Calculated properties

r²SCAN predicts that bcc Mo Σ3 (112)[1-10] symmetric tilt grain boundary containing B solute (one solute atom per 0.73 nm²) (remark: not checked against measurements) has an interstitial-solute surface segregation energy, bulk Mo reference, as-cleaved solute position (negative for favorable segregation) of -1.81 eV.